Computed values

Formula; Space group; Case; Method; Result
KSe3; C2; -; r²SCAN+rVV10; volume 30.4 Å³/atom
LiBaYSe3; Cmcm; -; r²SCAN+rVV10; formation energy -2.13 eV/atom
B3ON2F; Pmmn; -; r²SCAN+rVV10; energy above competing phases 41 meV/atom
Ti2NbTe6; P-31m; -; r²SCAN+rVV10; magnetic moment 0.00 μB/atom
Li3CoTa2O8; C2/m; -; r²SCAN+rVV10; bulk modulus 110 GPa
PHF4; Fmm2; -; HSE; computed band gap 9.33 eV
Cs2Na3InO4; P21/c; -; r²SCAN; "density 4.55 g/cm³; energy above competing phases -25 meV/atom; cohesive energy 3.37 eV/atom"
InGeSe; P-3m1; carriers: electrons; full matrix elements in PBEsol, on HSE06's bands; electron mobility from full matrix elements 4600 cm²/(V s)